DFT results

* ScMg2Rh [Cmcm]: r²SCAN bulk resistivity times mean free path along the axis where the product is largest 16.7 ×10⁻¹⁶ Ω m²